Relaxed structures from a DFT study of these cases:
- solid Mg(C9H15BN)2 (C9H15BN has SMILES CC1=CB(N(C)C)C=C(C)[CH-]1); molecular crystal
- gaseous Mg(C9H15BN)2 (C9H15BN has SMILES CC1=CB(N(C)C)C=C(C)[CH-]1)

They can include metastable forms, forms that only their symmetry keeps from distorting, and reference structures, such as a clean host or a free molecule. Many lattices were held, and may come from another functional.

The crystal (Mg(C9H15BN)2), relaxed in rev-vdW-DF2 with the lattice free:
{"group": "P2_1/c", "cell": {"a": 7.913, "b": 10.7, "c": 12.645, "beta": 116.12}, "sites": [["B", "4e", 0.4818, 0.0888, 0.3162], ["C", "4e", 0.1348, 0.7224, 0.8797], ["C", "4e", 0.1616, 0.2388, 0.4517], ["C", "4e", 0.2933, 0.5289, 0.6261], ["C", "4e", 0.3103, 0.1239, 0.3381], ["C", "4e", 0.3213, 0.6882, 0.9801], ["C", "4e", 0.3293, 0.6168, 0.0759], ["C", "4e", 0.3311, 0.1955, 0.4367], ["C", "4e", 0.3677, 0.0258, 0.7957], ["C", "4e", 0.4881, 0.7269, 0.9739], ["H", "4e", 0.0278, 0.6495, 0.8634], ["H", "4e", 0.0423, 0.1742, 0.4095], ["H", "4e", 0.0806, 0.6908, 0.4009], ["H", "4e", 0.1149, 0.1688, 0.9098], ["H", "4e", 0.148, 0.7389, 0.7977], ["H", "4e", 0.1647, 0.0996, 0.2776], ["H", "4e", 0.1715, 0.0205, 0.126], ["H", "4e", 0.1925, 0.5855, 0.0686], ["H", "4e", 0.1936, 0.2488, 0.5453], ["H", "4e", 0.2415, 0.5294, 0.2418], ["H", "4e", 0.2807, 0.6298, 0.6422], ["H", "4e", 0.2855, 0.5211, 0.5367], ["H", "4e", 0.3406, 0.125, 0.7673], ["H", "4e", 0.3881, 0.0223, 0.888], ["H", "4e", 0.4782, 0.7208, 0.3969], ["Mg", "2d", 0.5, 0, 0.5], ["N", "4e", 0.4682, 0.0243, 0.2129]]}

A free molecule (2 B, 18 C, 30 H, 1 Mg and 2 N atoms), relaxed in rev-vdW-DF2:
53
pbc="F F F"
H 3.784 3.776 -0.672
H 2.052 3.814 -1.091
H 3.091 2.486 -1.683
H 3.423 3.817 1.656
H 1.645 3.86 1.53
H 2.45 2.559 2.454
H -3.784 -3.776 0.672
H -2.052 -3.814 1.091
H -3.091 -2.486 1.683
H -3.423 -3.817 -1.656
H -1.645 -3.86 -1.53
H -2.45 -2.559 -2.454
H 0.623 -1.3 3.497
H 1.98 -2.407 3.201
H 0.382 -2.778 2.521
H 1.113 -2.861 -2.19
H 1.645 -1.416 -3.098
H 2.844 -2.505 -2.367
H -0.623 1.3 -3.497
H -1.98 2.407 -3.201
H -0.382 2.778 -2.521
H -1.113 2.861 2.19
H -1.645 1.416 3.098
H -2.844 2.505 2.367
H 1.621 0.638 2.558
H 2.323 0.558 -1.968
H -1.621 -0.638 -2.558
H -2.323 -0.558 1.968
H 1.239 -2.948 0.244
H -1.239 2.948 -0.244
N 2.61 2.361 0.363
N -2.61 -2.361 -0.363
B 2.239 0.973 0.33
B -2.239 -0.973 -0.33
C 2.894 3.139 -0.825
C 2.525 3.181 1.554
C -2.894 -3.139 0.825
C -2.525 -3.181 -1.554
C 1.082 -1.958 2.745
C 1.852 -2.046 -2.22
C -1.082 1.958 -2.745
C -1.852 2.046 2.22
C 1.74 0.188 1.565
C 2.134 0.144 -0.97
C -1.74 -0.188 -1.565
C -2.134 -0.144 0.97
C 1.504 -1.888 0.266
C -1.504 1.888 -0.266
C 1.464 -1.191 1.502
C 1.844 -1.234 -0.947
C -1.464 1.191 -1.502
C -1.844 1.234 0.947
Mg 0 0 0

A free molecule (2 B, 18 C, 30 H, 1 Mg and 2 N atoms), relaxed in rev-vdW-DF2:
53
pbc="F F F"
H 3.124 1.578 -2.246
H 3.829 3.01 -1.457
H 2.104 3.006 -1.907
H 3.432 3.46 0.816
H 1.654 3.498 0.668
H 2.437 2.367 1.808
H -1.674 0.798 3.696
H -3.324 1.459 3.559
H -2.964 -0.16 2.913
H -0.922 2.984 2.379
H -2.657 3.399 2.409
H -1.797 3.294 0.853
H 0.515 -1.187 3.474
H 1.779 -2.433 3.359
H 0.151 -2.775 2.739
H 1.054 -3.768 -1.842
H 1.524 -2.484 -2.995
H 2.768 -3.395 -2.116
H -3.515 -3.214 -0.992
H -1.88 -3.55 -1.599
H -2.205 -3.546 0.159
H -0.421 0.392 -3.859
H -0.423 2.005 -3.089
H -1.898 1.376 -3.856
H 1.553 0.518 2.221
H 2.309 -0.354 -2.213
H -2.517 -1.484 1.349
H -1.235 2.298 -0.897
H 1.076 -3.396 0.543
H -1.629 -1.498 -2.844
N 2.612 1.813 -0.217
N -2.244 1.439 1.746
B 2.206 0.449 -0.021
B -2.08 0.667 0.545
C 2.928 2.372 -1.515
C 2.526 2.825 0.816
C -2.563 0.854 3.032
C -1.886 2.839 1.847
C 0.916 -1.988 2.836
C 1.764 -2.948 -2.027
C -2.442 -3.052 -0.795
C -1.017 1.094 -3.256
C 1.673 -0.1 1.323
C 2.091 -0.586 -1.163
C -2.255 -0.867 0.48
C -1.543 1.252 -0.781
C 1.371 -2.355 0.388
C -1.741 -0.915 -1.926
C 1.346 -1.457 1.49
C 1.753 -1.931 -0.911
C -2.149 -1.572 -0.736
C -1.456 0.477 -1.95
Mg -0.057 -0.505 -0.237

A free molecule (2 B, 18 C, 30 H, 1 Mg and 2 N atoms), relaxed in rev-vdW-DF2:
53
pbc="F F F"
H -3.408 1.65 -3.783
H -1.66 1.363 -3.977
H -2.251 2.47 -2.706
H -3.885 -0.672 -3.5
H -2.179 -1.164 -3.651
H -3.113 -1.601 -2.192
H 2.674 -3.957 2.234
H 0.928 -3.616 2.343
H 1.733 -3.673 0.749
H 3.281 -2.134 3.651
H 1.587 -1.641 3.901
H 2.773 -0.474 3.252
H -1.621 -2.671 1.804
H -2.831 -1.833 2.799
H -1.104 -1.634 3.164
H -0.234 3.025 2.602
H -0.499 3.868 1.047
H -1.835 3.677 2.202
H 2.341 3.171 0.879
H 3.574 2.969 -0.384
H 1.916 3.404 -0.843
H 0.62 -0.215 -3.67
H 0.431 -1.88 -3.049
H 2.004 -1.329 -3.664
H -2.32 -1.72 -0.268
H -1.499 2.756 -0.788
H 2.482 1.002 1.817
H 1.221 -2.479 -0.881
H -1.149 0.788 3.002
H 1.748 1.501 -2.375
N -2.55 0.427 -2.289
N 2.154 -1.943 1.874
B -2.175 0.522 -0.904
B 2.04 -1.037 0.763
C -2.46 1.528 -3.225
C -2.946 -0.809 -2.931
C 1.856 -3.358 1.791
C 2.461 -1.525 3.226
C -1.831 -1.736 2.344
C -0.947 3.179 1.778
C 2.511 2.799 -0.142
C 1.111 -1.017 -3.097
C -2.1 -0.694 0.048
C -1.635 1.813 -0.246
C 2.238 0.492 0.877
C 1.538 -1.458 -0.636
C -1.42 0.714 1.945
C 1.82 0.816 -1.527
C -1.798 -0.546 1.415
C -1.351 1.875 1.132
C 2.189 1.328 -0.256
C 1.511 -0.555 -1.716
Mg 0.061 0.233 0.064
